{"formula": "crystalline HfVN2–amorphous ZrO2 interface, interfacial oxygen 7 nm⁻²", "xc": "r2SCAN meta-GGA", "remark": "a learned potential made the glass", "metal work function after separation from the dielectric [eV]": 5.599}
{"formula": "crystalline TiN–amorphous Al2O3 interface, interfacial oxygen 4.5 nm⁻²", "xc": "r2SCAN meta-GGA", "remark": "a learned potential made the glass", "metal work function after separation from the dielectric [eV]": 6.079}
{"formula": "largely disordered PbRh on amorphous ZrO2 with 4.5 O/nm² between them", "xc": "r2SCAN meta-GGA", "remark": "a learned potential made the glass", "metal work function after separation from the dielectric [eV]": 4.806}
{"formula": "crystalline ZrN–amorphous ZrO2 interface, interfacial oxygen 4.5 nm⁻²", "xc": "r2SCAN meta-GGA", "remark": "a learned potential made the glass", "metal work function after separation from the dielectric [eV]": 5.506}